Calculated properties

GeSn3S5Se3 (Pm), +1.6% biaxial strain in the (001) plane by optB88-vdW -> effective mass of electrons 0.14 mₑ